Simulation summary

With r²SCAN, we obtain for vacant O site near the boundary between non-crystalline Al2O3 and non-crystalline InGa3Zn2O8 (1.9 Å deep in the a-Al2O3 layer measured from interface 1, bonded to 2 Al and 1 Ga) (remark: one site in one model; one charge is only metastable; the same calculation in HSE06 missed its lab check) a thermodynamic transition level ε(+1/0) relative to the valence band maximum of amorphous InGa3Zn2O8 of 2.13 eV. Calculations on aqueous [In(NH2OH)2(H2O)4]³⁺ (octahedral, singlet, ligand bound by 2 O on N, protonated at amine N ×2; ligand, in any protonation state: hydroxylamine) with ωB97M-V/SMD//B3LYP-D4 with 12 explicit outer waters yield a total IAO charge of the explicit outer hydration shell of 0.78 e. Calculations on interstitial H in amorphous In2O3 (180-atom sample no. 6) with HSE06 (relaxed in HSE06) + transition-state theory with r2SCAN prefactors (remark: a learned potential made the glass; the activation energy is too high, to judge by measurements) yield a log10(D [cm²/s]) (q = +1, T = 100 °C) of -19.3, a log10(D [cm²/s]) (q = +1, T = 200 °C) of -15.6, a log10(D [cm²/s]) (q = +1, T = 300 °C) of -13.1 and a log10(D [cm²/s]) (q = +1, T = 400 °C) of -11.4. With transition-state theory on r2SCAN+rVV10, we obtain for tetrakis(dimethylamido)hafnium adsorbed on a full inhibitor layer of butyl(dimethylamino)dimethylsilane (bound by SiMe2(nBu)(NMe2) → SiC8H20N* + ½ H2; 2.0 per nm²), less one molecule per cell, on bare tungsten(110) (1.48 nm² surface unit cell, gas-phase pressure of 10 Pa) (remark: not checked against measurements; with estimated vibrations) a log10 of the fractional coverage of physisorbed or chemisorbed intact molecules in equilibrium with the gas at 250 °C, not counting reactions of -7.7. Calculations on the P_Si-V_O complex in α-quartz SiO2 in P3221, No. 154 (net magnetization 1 μB (q = +2), 0 μB (q = +1), metastable geometry for q = +1) with DD-r2SCAN yield a double donor level (2+/+) above E_v of 3.66 eV and a double donor level (2+/+) below E_c of 6.92 eV. Calculations on a V_Zr center in zircon-type ZrSiO4 (charge +1, spin 1/2, about C1 symmetry, nucleus: Si with 4 O at 1.60 to 1.70 Å, 1.7 Å from the atom with the most spin) with PBEsol on HSE06 geometries (remark: the state is in doubt) yield a net unpaired spin inside the atomic Voronoi polyhedron of -0.005 electrons. With detailed balance with unit sticking on rev-vdW-DF2, we obtain for Ni(iPr-amd)2 adsorbed on Ni-terminated δ-Ni2Si(100) (axes b < a < c) (iPr-amd: N,N'-diisopropylacetamidinate) (remark: this method missed its lab check on binding energies) a log10 k_des (s⁻¹) at 200 °C of -11.6, a log10 k_des (s⁻¹) at 300 °C of -5.8 and a log10 k_des (s⁻¹) at 400 °C of -1.7. Calculations on a Si_F center in rutile MgF2 in P42/mnm, No. 136 (at the chemical-potential limit giving the lowest formation energy, Δμ(Si) = 0 eV, Δμ(F) = -5.61 eV (elemental references)) with r2SCAN with HSE06 band edges (remark: not checked against measurements) yield a ΔE_f(q = +1) with the Fermi energy at the VBM of -0.42 eV, a ΔE_f(q = 0) with the Fermi energy at the VBM of 6.65 eV, a ΔE_f(q = -1) with the Fermi energy at the VBM of 14.38 eV and a ΔE_f(q = -2) with the Fermi energy at the VBM of 22.75 eV.